First-principles data

* Mg$_{5}$Pd$_{4}$Zn$_{4}$ in #87: r2SCAN meta-GGA mean Bader basin volume (Mg) 6.7 Å³, mean Bader basin volume (Pd) 30.7 Å³, mean Bader basin volume (Zn) 15.2 Å³
* GdNi$_{3}$Al$_{9}$ in #155: r2SCAN meta-GGA mean Bader basin volume (Gd) 17.4 Å³, mean Bader basin volume (Ni) 29.1 Å³, mean Bader basin volume (Al) 11.1 Å³
* Na$_{3}$CeY$_{3}$Se$_{8}$ in #166: r2SCAN+rVV10 mean Bader basin volume (Na) 9.6 Å³, mean Bader basin volume (Ce) 19.2 Å³, mean Bader basin volume (Y) 15.1 Å³, mean Bader basin volume (Se) 38.6 Å³
* Ti$_{3}$Rh in #71: r2SCAN meta-GGA mean Bader basin volume (Ti) 12.9 Å³, mean Bader basin volume (Rh) 23.8 Å³
* MgAl$_{2}$SiN$_{4}$ in #121: r2SCAN meta-GGA mean Bader basin volume (Mg) 5.0 Å³, mean Bader basin volume (Al) 3.9 Å³, mean Bader basin volume (Si) 3.3 Å³, mean Bader basin volume (N) 17.0 Å³
* KLi$_{2}$SrH$_{5}$ in #123: r2SCAN meta-GGA mean Bader basin volume (K) 21.0 Å³, mean Bader basin volume (Li) 3.9 Å³, mean Bader basin volume (Sr) 19.1 Å³, mean Bader basin volume (H) 15.3 Å³
* BaMo$_{3}$Se$_{3}$ in #176: r2SCAN meta-GGA mean Bader basin volume (Ba) 26.6 Å³, mean Bader basin volume (Mo) 14.9 Å³, mean Bader basin volume (Se) 29.2 Å³
* K2Ir(IO3)6 in R-3: r2SCAN meta-GGA mean Bader basin volume (K) 19.5 Å³, mean Bader basin volume (Ir) 12.0 Å³, mean Bader basin volume (I) 16.3 Å³, mean Bader basin volume (O) 14.8 Å³
* Y$_{6}$VO$_{12}$ in #148: r2SCAN meta-GGA mean Bader basin volume (Y) 12.3 Å³, mean Bader basin volume (V) 6.4 Å³, mean Bader basin volume (O) 14.1 Å³
* Li$_{20}$Si$_{3}$P$_{3}$S$_{23}$Cl in #6: r2SCAN meta-GGA mean Bader basin volume (Li) 3.8 Å³, mean Bader basin volume (Si) 5.6 Å³, mean Bader basin volume (P) 10.2 Å³, mean Bader basin volume (S) 34.7 Å³, mean Bader basin volume (Cl) 31.1 Å³
* La$_{6}$Ni$_{6}$P$_{17}$ in #217: r2SCAN meta-GGA mean Bader basin volume (La) 21.2 Å³, mean Bader basin volume (Ni) 13.5 Å³, mean Bader basin volume (P) 18.9 Å³
* CaPtCd in #62: r2SCAN meta-GGA mean Bader basin volume (Ca) 13.9 Å³, mean Bader basin volume (Pt) 30.8 Å³, mean Bader basin volume (Cd) 21.6 Å³
* MoTeO$_{6}$ in #148: r2SCAN meta-GGA mean Bader basin volume (Mo) 8.3 Å³, mean Bader basin volume (Te) 8.2 Å³, mean Bader basin volume (O) 13.3 Å³
* TlAlThS$_{4}$ in #11: r2SCAN+rVV10 mean Bader basin volume (Tl) 30.9 Å³, mean Bader basin volume (Al) 4.8 Å³, mean Bader basin volume (Th) 20.7 Å³, mean Bader basin volume (S) 30.2 Å³
* CrNi$_{12}$In$_{3}$ in #123: r2SCAN meta-GGA mean Bader basin volume (Cr) 9.8 Å³, mean Bader basin volume (Ni) 11.9 Å³, mean Bader basin volume (In) 14.0 Å³
* Ba$_{6}$Zn$_{7}$F$_{26}$ in #12: r2SCAN meta-GGA mean Bader basin volume (Ba) 23.1 Å³, mean Bader basin volume (Zn) 8.5 Å³, mean Bader basin volume (F) 13.5 Å³
* La$_{2}$Ni$_{2}$Zn in #71: r2SCAN meta-GGA mean Bader basin volume (La) 22.9 Å³, mean Bader basin volume (Ni) 18.5 Å³, mean Bader basin volume (Zn) 18.9 Å³
* Rb$_{2}$HgI$_{4}$ in #11: r2SCAN+rVV10 mean Bader basin volume (Rb) 30.6 Å³, mean Bader basin volume (Hg) 27.6 Å³, mean Bader basin volume (I) 55.4 Å³
* TlYS2 in R-3m: r2SCAN+rVV10 mean Bader basin volume (Tl) 29.3 Å³, mean Bader basin volume (Y) 14.5 Å³, mean Bader basin volume (S) 29.6 Å³
* Ta$_{2}$Nb$_{4}$Mo in #2: r2SCAN meta-GGA mean Bader basin volume (Ta) 18.2 Å³, mean Bader basin volume (Nb) 17.1 Å³, mean Bader basin volume (Mo) 18.7 Å³
* La$_{4}$Ti$_{3}$O$_{12}$ in #2: r2SCAN meta-GGA mean Bader basin volume (La) 18.5 Å³, mean Bader basin volume (Ti) 7.9 Å³, mean Bader basin volume (O) 14.7 Å³
* La$_{2}$Pt$_{3}$Ge$_{4}$Si in #115: r2SCAN meta-GGA mean Bader basin volume (La) 21.2 Å³, mean Bader basin volume (Pt) 23.3 Å³, mean Bader basin volume (Ge) 16.2 Å³, mean Bader basin volume (Si) 18.2 Å³
* La3Ga2Si2 in C2/m: r2SCAN meta-GGA mean Bader basin volume (La) 24.2 Å³, mean Bader basin volume (Ga) 23.5 Å³, mean Bader basin volume (Si) 26.9 Å³
* Nb$_{5}$Mo$_{4}$Mn in #123: r2SCAN meta-GGA mean Bader basin volume (Nb) 15.3 Å³, mean Bader basin volume (Mo) 18.2 Å³, mean Bader basin volume (Mn) 15.2 Å³